Simulation summary

Compound; Space group; System; Functional; Remark; Result; experiment
BaSbAs2; C2/m; at 2 GPa; SG4; -; volume 26.9 Å³/atom; -
trigonal Al4Au3Co; P-3m1, trigonal; -; hybrid DFT (HSE06); -; calculated band-gap energy 0.00 eV; -
orthorhombic Al5InSbAs5; Pmm2, orthorhombic; -; r2SCAN+rVV10; -; calculated minimum vertical band gap 1.051 eV; -
orthorhombic Pb2AgAu2Pd3; Amm2, orthorhombic; -; DFT-PBEsol; -; volume 17.9 Å³/atom; -
triclinic C10H8Cl2CuI2N2; P-1, triclinic; -; HSE06+D3(BJ); doubtful: it includes the strain energy of another functional's geometry; E_form -0.10 eV/atom; -
Hf3TiCu2; Amm2; -; rVV10; -; density of states N(E) averaged over approximately E_F ± 0.2 eV 0.564 states/eV per atom; -
Zr3TiC2In2; P3m1; -; DFT (r2SCAN); -; E_form -0.83 eV/atom; -
orthorhombic Bi3Sc4Se; Cmmm, orthorhombic; at 3 GPa; vdW-DF-cx; -; density of states N(E) averaged over approximately E_F ± 0.2 eV 0.377 states/eV per atom; -
WPt2Co; Cmcm; on the lattice of WRh2Co; DFT-PBEsol; -; "density of states N(E) averaged over approximately E_F ± 0.2 eV 0.884 states/eV per atom; spin polarization P close to the Fermi level -15.53 %; maximum atom-resolved spin moment 0.275 Bohr magnetons"; -
cubic ZrFe4Hf; F-43m, cubic; -; LAK; doubtful: it includes the strain energy of another functional's geometry; E_form -0.11 eV/atom; -
trigonal VMo3Se3Te5; P3m1, trigonal; -; hybrid DFT (HSE06); -; magnetic moment 0.09 μ_B/atom; -
rhombohedral ZnPd2CoSc4; R-3m, rhombohedral; -; DFT-PBEsol; -; "density of states N(E) averaged over approximately E_F ± 0.2 eV 0.629 states/eV per atom; modulus of rigidity (Hill average) 43.28 GPa; Hill Young's modulus E_H 115.2 GPa; elastic stiffness constant C11 171.6 GPa; elastic stiffness constant C12 89.29 GPa; elastic stiffness constant C13 80.62 GPa"; -
monoclinic C16H28N2O2Zn; C2, monoclinic; -; DFT (LDA); -; calculated band-gap energy 2.78 eV; -
L10 PtFe; P4/mmm, tetragonal; at 4 GPa; hybrid DFT (HSE06); -; calculated band-gap energy 0.00 eV; -
tetragonal BaF2; P4/nmm, tetragonal; -0.5% uniaxial strain along [110]; HSE06+BSE; -; "lowest direct exciton binding energy 1.210 eV; E_X (lowest bright state) 7.266 eV; 589 nm refractive index with excitonic contributions included 1.658"; unstrained BaF2 (Fm-3m): refractive index = 1.45 (infrared window)
hexagonal Ga2AgMg6; P-62m, hexagonal; on the lattice of Mg6CuGa2; DFT-PBEsol; -; B_0 59 GPa; -